With DFT-r2SCAN, we obtain for Cu2 Ni3 Se8 [C2/m, no. 12] a width of hyperbolic range of 0.00 eV and a mean interband ε2 from 800 to 2500 nm of 40.
Calculations on Ba1 Bi1 Pt2 Sn1 [P2<sub>1</sub>/m, no. 11] with r2SCAN+rVV10 yield a width of hyperbolic range of 0.00 eV and a mean interband ε2 from 800 to 2500 nm of 36.
With DFT-r2SCAN, we obtain for Ni6 Pt1 Sb1 [P-6m2, no. 187] a width of hyperbolic range of 0.00 eV and a mean interband ε2 from 800 to 2500 nm of 54.
Calculations on K8SrTe6 [I-42m] with r2SCAN+rVV10 yield a width of hyperbolic range of 1.50 eV and a mean interband ε2 from 800 to 2500 nm of 0.27.
Calculations on CaPt3P [P4/nmm] with DFT-r2SCAN yield a width of hyperbolic range of 0.00 eV and a mean interband ε2 from 800 to 2500 nm of 27.
Calculations on Mg3 Y1 Zn8 [P3m1, no. 156] with DFT-r2SCAN yield a width of hyperbolic range of 0.00 eV and a mean interband ε2 from 800 to 2500 nm of 65.
With DFT-r2SCAN, we obtain for In1 Mg8 Zn2 [C2/m, no. 12] a width of hyperbolic range of 0.00 eV and a mean interband ε2 from 800 to 2500 nm of 69.
Calculations on Y2ScIn2 [Immm] with DFT-r2SCAN yield a width of hyperbolic range of 0.00 eV and a mean interband ε2 from 800 to 2500 nm of 25.
With DFT-r2SCAN, we obtain for CaHfPt2 [P4/mmm] a width of hyperbolic range of 0.00 eV and a mean interband ε2 from 800 to 2500 nm of 30.
Calculations on Hf1 In5 Mg4 [P4/mmm, no. 123] with DFT-r2SCAN yield a width of hyperbolic range of 0.00 eV and a mean interband ε2 from 800 to 2500 nm of 60.
With DFT-r2SCAN, we obtain for Co1 Fe6 Ge1 [R-3m, no. 166] a width of hyperbolic range of 0.00 eV and a mean interband ε2 from 800 to 2500 nm of 37.
With DFT-r2SCAN, we obtain for Al2 Mg3 Y2 [Cmmm, no. 65] a width of hyperbolic range of 0.00 eV and a mean interband ε2 from 800 to 2500 nm of 48.
Calculations on Al1 Ba3 Zn3 [Cmcm, no. 63] with DFT-r2SCAN yield a width of hyperbolic range of 0.00 eV and a mean interband ε2 from 800 to 2500 nm of 40.
Calculations on Ir1 Nb2 Ta3 [Cmmm, no. 65] with DFT-r2SCAN yield a width of hyperbolic range of 0.00 eV and a mean interband ε2 from 800 to 2500 nm of 55.
Calculations on Sc1 Ti3 [Pmmn, no. 59] with DFT-r2SCAN yield a width of hyperbolic range of 0.00 eV and a mean interband ε2 from 800 to 2500 nm of 37.
Calculations on Mg3 Pt3 Sc1 [Cmmm, no. 65] with DFT-r2SCAN yield a width of hyperbolic range of 0.00 eV and a mean interband ε2 from 800 to 2500 nm of 38.